Computed values

formula	symmetry	method	remark	energy of mixing from Hf2ZrTi2N5 and Mo2ZrTi2N5 in the C2/m structure [meV/atom]
HfMoZrTi2N5	Cm	GGA-PBE	doubtful: it includes the strain energy of another functional's geometry	-4.940